According to r²SCAN+rVV10, In3S4 (space group R-3m) has a bulk modulus of 44 GPa.
At the DFT (r2SCAN) level, BaZn2As2 (space group P-3m1) shows a bulk modulus of 58 GPa.
According to DFT (r2SCAN), LiRh2Zn3 (space group Cmmm) has a bulk modulus of 131 GPa.
According to DFT (r2SCAN), BiCsTe2 (space group R-3m) has a bulk modulus of 27 GPa.
At the DFT (r2SCAN) level, RuInO4 (space group I41md) shows a bulk modulus of 198 GPa.
At the r²SCAN+rVV10 level, SnIn2Se4 (space group C2/m) shows a bulk modulus of 46 GPa.
At the DFT (r2SCAN) level, Ta2NaC3 (space group P-3m1) shows a bulk modulus of 151 GPa.
According to DFT (r2SCAN), Ta3ZrN6 (space group P21/m) has a bulk modulus of 324 GPa.
According to r²SCAN+rVV10, AgCdAlTe3 (space group Cc) has a bulk modulus of 46 GPa.
At the DFT (r2SCAN) level, BiPdLi (space group F-43m) shows a bulk modulus of 67 GPa.
At the DFT (r2SCAN) level, PtCo7 (space group P-6m2) shows a bulk modulus of 224 GPa.
According to r²SCAN+rVV10, MoIn32Hg7Se24 (space group P1) has a bulk modulus of 35 GPa.
At the DFT (r2SCAN) level, TaGaSrO5 (space group C2/c) shows a bulk modulus of 119 GPa.
At the r²SCAN+rVV10 level, Bi7AuAs8S24 (space group P1) shows a bulk modulus of 40 GPa.
According to r²SCAN+rVV10, TlSn2Se3 (space group Immm) has a bulk modulus of 51 GPa.
At the DFT (r2SCAN) level, RbLiZn2O3 (space group P42/mnm) shows a bulk modulus of 82 GPa.
At the DFT (r2SCAN) level, Re2Hf (space group P63/mmc) shows a bulk modulus of 276 GPa.
According to r²SCAN+rVV10, CdP4 (space group P21/c) has a bulk modulus of 68 GPa.
At the DFT (r2SCAN) level, BaGe2 (space group Pnma) shows a bulk modulus of 32 GPa.
At the r²SCAN+rVV10 level, KAsSe2 (space group Cc) shows a bulk modulus of 15 GPa.
According to DFT (r2SCAN), Hf6IrN4 (space group Cmcm) has a bulk modulus of 234 GPa.
At the r²SCAN+rVV10 level, Bi3RhMn (space group Cmmm) shows a bulk modulus of 47 GPa.
At the DFT (r2SCAN) level, AgMg2AlS4 (space group I-42m) shows a bulk modulus of 64 GPa.
At the DFT (r2SCAN) level, Hf2V3Co (space group P63/mmc) shows a bulk modulus of 167 GPa.
According to DFT (r2SCAN), Ag7Cu33 (space group P1) has a bulk modulus of 147 GPa.
According to r²SCAN+rVV10, Al3PtNb2 (space group P63/mmc) has a bulk modulus of 183 GPa.
According to r²SCAN+rVV10, SrLiB3S6 (space group Cc) has a bulk modulus of 29 GPa.
According to DFT (r2SCAN), V3IrO9 (space group C2/c) has a bulk modulus of 47 GPa.
At the DFT (r2SCAN) level, La3O3Se (space group C2/m) shows a bulk modulus of 79 GPa.
At the DFT (r2SCAN) level, Cu5Ni2La5 (space group C2/m) shows a bulk modulus of 60 GPa.
According to r²SCAN+rVV10, Be2BaSi2O7 (space group Pmn21) has a bulk modulus of 97 GPa.
According to DFT (r2SCAN), Bi2TcY6 (space group P-62m) has a bulk modulus of 62 GPa.